DFT results

Within rev-vdW-DF2, Zr_W defect in a free-standing 2H-WS2 monolayer (remark: not checked against measurements) is found to have a formation energy when neutral (from hcp Zr and bcc W) of -0.43 eV.

Within r²SCAN-D4//PBE0-D3(BJ), the gas-phase reaction SnCl3(OMe) → SnCl2(OMe) + Cl is found to have a bond dissociation enthalpy at 298 K of 340.1 kJ/mol.

Within r²SCAN+rVV10//rev-vdW-DF2, cyclo[CH(SiH2)CHCHCHCH] adsorbed on Ni/Si-terminated NiSi(010) (axes b < a < c) (remark: the same calculation in rev-vdW-DF2 missed its lab check) is found to have a formation energy (against SiH4(g), CH4(g) and H2(g)) of 3.68 eV.

an in-plane Se divacancy in free-standing puckered monolayer GeSe was studied in dielectric-dependent range-separated hybrid r²SCAN (remark: the same atoms are lower as another defect; such values missed their lab check), where its transition level above valence band (+1/0) equals 0.48 eV, its transition level below conduction band (+1/0) equals 2.18 eV, its transition level relative to the vacuum level (+1/0) equals -5.04 eV, its transition level above valence band (0/-1) equals 1.81 eV, its transition level below conduction band (0/-1) equals 0.85 eV and its transition level relative to the vacuum level (0/-1) equals -3.71 eV.

LaSn in Cmcm (crystal structure from r2SCAN, cell edges c, a, b in order of increasing length) was studied in r²SCAN + SOC, where its ballistic conductance per area (across the (111) plane) equals 0.378 ×10¹⁵ S/m².

interstitial C at the Σ5(210)[001] STGB in CsCl-type RuAl (areal solute density 0.84 atoms/nm²) was studied in PBEsol (remark: not checked against measurements), where its segregation energy from the same sort of site in bulk RuAl (negative if bound) (most stable site) equals -0.67 eV.

Within a collision-limit estimate on ωB97M-V//PBE0-D3(BJ), the gas-phase reaction MgCp(NHtBu) → MgCp + NHtBu (remark: not checked against measurements) is found to have a log10 of an upper bound on the high-pressure rate constant in s⁻¹ (200 °C) of -18.0, a log10 of an upper bound on the high-pressure rate constant in s⁻¹ (300 °C) of -11.5 and a log10 of an upper bound on the high-pressure rate constant in s⁻¹ (400 °C) of -7.0.

A surface N atom (bonded to H and 2 Hf, and to Mo of the adsorbate; level with the adsorbate-free surface's top heavy atom) beside the adsorbed product of the step N-H* + MoO2Cl2 → N-MoO2Cl* + HCl on aminated monoclinic HfO2(001), with 3.8 bridging NH2 and 3.8 bridging OH per nm² (coverage 0.95 per nm²) was studied in HSE06 ΔSCF on r²SCAN+rVV10 geometries (remark: its lab check passed, but had no case like this; the surface is metastable, as it has a lower form; the product may have lower forms), where its core-level N 1s binding energy (from the vacuum level of the adsorbate-free surface, calibrated to one measured line) equals 401.21 eV.

an O vacancy with added 2 H near the interface of amorphous SiO2 on amorphous InGaZnO4 (3.3 Å into the amorphous InGaZnO4 from interface 1) was studied in HSE06 (remark: one site in one model; one charge is only metastable; the glass itself may hold the carrier; the passivant doesn't stay bonded at the defect; includes a wider rearrangement of the stack; an unsure charge correction; this method missed its lab check), where its transition level above valence band of amorphous InGaZnO4 (+4/+2) equals 2.79 eV.

Within r²SCAN+rVV10//rev-vdW-DF2, the surface reaction CH3NH2(ad) → CH3(ad) + NH2(ad) on Si-terminated MoSi2(10-11) (hexagonal phase) (remark: not checked against measurements) is found to have a reaction energy (each species adsorbed separately) of -1.21 eV.

Within r²SCAN on PBEsol geometries, randomly placed Si atoms on Ta sites in TaC in Fm-3m (12.0 per 100 lattice sites, or 24% of the Ta sites) is found to have a rough share of the projected density of states at the Fermi level (on Ta) of 78 %, a rough share of the projected density of states at the Fermi level (on C) of 16 % and a rough share of the projected density of states at the Fermi level (on Si) of 6 %.

Within r2SCAN, a Ga atom (with a share of the trapped electrons; neighbours O at 1.88, 1.93 and 1.94 Å; nearest metal Zn at 2.46 Å; 3.49 Å from the defect) at interstitial H (charge -1; as a hydroxyl; nearest metals In at 2.3 Å, In at 2.5 Å, Zn at 2.5 Å, In at 2.6 Å and In at 2.8 Å) in amorphous 4:2:3 indium-gallium-zinc oxide (remark: a learned potential made the glass; metals trap two of the electrons, and in HSE06 such forms are almost never as stable as charge +1) is found to have a gain of s electrons in the atom's sphere (relative to the same atom without the defect) of 0.12.